Task: estimate the HSE06//r2SCAN+rVV10 result for the reaction H(surface) + 1/2 F2(g) → F(surface) + 1/2 H2(g) on H-passivated Si(110) (one H per top Si atom) in which 7.2 H/nm² have been swapped for F (1.25 nm² cell) (remark: r2SCAN+rVV10 missed its lab check on metals).
Answer: integral reaction energy at this coverage, averaged from zero coverage -3.67 eV

Task: estimate the PBE0-D3(BJ) result for the gas-phase reaction MgH2 + H2O → MgH(OH) + H2 (remark: not checked against measurements).
Answer: ΔH(298 K) of reaction -98.5 kJ/mol and entropy change of the reaction at 298 K and 1 bar 4 J/(mol K)